{"formula": "KRhS2", "sg": "P-3m1", "xc": "r²SCAN", "E_form [eV/atom]": -0.94}